First-principles data

At the DFT (LDA) level, CsCl-type HfNi shows an average volume per atom of 15 Å3/atom.

According to PET-OMAD-S+D3(BJ) (machine-learned potential), CuC4N3 [Ima2] (remark: doubtful: it relaxed to a cell whose proportions differ from the given one's by over 8%) has an average volume per atom of 13 Å3/atom.

According to PET-OMAD-S (machine-learned potential), Mg4TaPN6 [Cm] has an average volume per atom of 12 Å3/atom.

At the DFT-HSE06 level, GeSiO3 [R-3] shows an average volume per atom of 13 Å3/atom.

According to DFT-HSE06, LuRuIn5 [P4/mmm] has an average volume per atom of 22 Å3/atom.

At the DFT-PBEsol level, LiAgIn2Te4 [I-4] shows an average volume per atom of 33 Å3/atom.

At the SCAN+rVV10 level, Sc6Ga2O [Fm-3m] shows an average volume per atom of 18 Å3/atom.

At the HISS level, NbTa7 [P4/mmm] shows an average volume per atom of 18 Å3/atom.

At the DFT-r2SCAN level, CdAu2Sn [Pm] shows an average volume per atom of 21 Å3/atom.

At the DFT-HSE06 level, La5YMo2O12 [P1] (remark: not the ground state) shows an average volume per atom of 16 Å3/atom.

At the mBEEF level, Mg2AuCu3 [R-3m] shows an average volume per atom of 15 Å3/atom.

According to BEEF-vdW, Sc6Bi4SeS [C2/m] has an average volume per atom of 25 Å3/atom.

At the rVV10 level, PdNb2S4Se2 [C2/m] shows an average volume per atom of 21 Å3/atom.

According to DFT-r2SCAN, Sc2InN3 [Immm] (+3% [100] uniaxial strain) has an average volume per atom of 12 Å3/atom.

At the DFT-PBEsol level, Cr2InB2 [Cmmm] shows an average volume per atom of 11 Å3/atom.

At the DFT-PBEsol level, RbScF2Cl2 [P4/mmm] shows an average volume per atom of 23 Å3/atom.